* Pb6S5Se(10-10) slab (space group P-3m1), 7.3 Å film: HSE06 ionization energy 5.5 eV
* wurtzite GaSb (space group P63mc), (10-10) surface, 3.7 Å film: LAK ionization energy 5.1 eV; vs expt.: GaSb (F-43m): ionisation energy 4.8 eV (photoemission threshold)